tetragonal Au3Ca4Sb [I4/mmm, no. 139] / DFT (PBEsol) / lowest optical-branch frequency at the BZ center (negative for an imaginary mode) 36.74 cm^-1
orthorhombic ZnCuRbS2 [Cmme, no. 67] / TM / enthalpy of formation -0.78 eV/atom